Computed values

formula  symmetry  functional  result
K3Cm(AsO4)2  P21/m  r²SCAN  CB effective mass me* at 12° from the a* direction 0.54 m_0; conduction-band effective mass normal to that direction 0.47 m_0
Br6DyKMg  #163  r2SCAN+rVV10  electron eff. mass (ab plane) 1.7 m_0; me*[001] 6.5 m_0
BaK2O7Pu2  #139  r²SCAN  electron eff. mass (ab plane) 3.0 m_0
La4MgMo2O12  P-1  r2SCAN+U  electron effective mass along a direction 15° from [11−1] 2.7 m_0; electron effective mass along a direction 15° from [111] 3.8 m_0; electron effective mass along a direction 9° from [1−10] 14 m_0
KCmSiSe4  #4  r2SCAN+rVV10  electron effective mass me* along the b direction 8.2 m_0; electron effective mass along a direction 19° from [10−1] 35 m_0
Li4P2O8·4H2O  #14  r²SCAN  electron effective mass along a direction 24° from [101] 5.1 m_0; electron effective mass me* along the b direction 11 m_0; electron effective mass along a direction 6° from [10−1] 15 m_0
La2OS2  Ibam  r²SCAN  electron effective mass me* along the b direction 0.39 m_0; me*[001] 0.39 m_0; a-axis electron effective mass 0.87 m_0
Na3Pu2ScSe6  #12  r2SCAN+rVV10  me* at 2° from a 11 m_0; electron effective mass me* along the b direction 16 m_0